Computed values

We ran r2SCAN+U on Tl3Ni2CoF9 (space group P-3m1) and found that its maximum integrated spin magnetization within an atomic sphere is 2.65 μ_B.
We ran r2SCAN+U on Cs2TiF5 (space group Pmmm) and found that its maximum integrated spin magnetization within an atomic sphere is 0.71 μ_B.
We ran r2SCAN+U+rVV10 on Ni2MnCl6 (space group C2/m) and found that its maximum integrated spin magnetization within an atomic sphere is 4.47 μ_B.
We ran r2SCAN meta-GGA on Na3Sc2TiS6 (space group C2/m) and found that its maximum integrated spin magnetization within an atomic sphere is 0.76 μ_B.
We ran r2SCAN+rVV10 on Tl3OsBr7 (space group P1) and found that its maximum integrated spin magnetization within an atomic sphere is 1.17 μ_B.
We ran r2SCAN meta-GGA on Rh2CrSn (space group P4/mmm) and found that its maximum integrated spin magnetization within an atomic sphere is 3.39 μ_B.
When Cs4RhO5 (space group I4) is calculated with r2SCAN meta-GGA, the maximum integrated spin magnetization within an atomic sphere is 1.11 μ_B.
When KMoOCl4 (space group P2_1/c) is calculated with r2SCAN+U+rVV10, the maximum integrated spin magnetization within an atomic sphere is 0.40 μ_B and the E(best non-AM order) − E(best AM order) is -0.2 meV per magnetic atom.
We ran r2SCAN+U on CuTi(PO4)2 (space group P21/m) and found that its maximum integrated spin magnetization within an atomic sphere is 0.75 μ_B.
We ran r2SCAN meta-GGA on Ba2FeScAsO3 (space group P4/nmm) and found that its maximum integrated spin magnetization within an atomic sphere is 2.98 μ_B.
When AgCrHfS4 (space group Cm) is calculated with r2SCAN meta-GGA, the maximum integrated spin magnetization within an atomic sphere is 2.76 μ_B.
We ran r2SCAN meta-GGA on GdRhSi3 (space group I4mm) and found that its maximum integrated spin magnetization within an atomic sphere is 7.05 μ_B.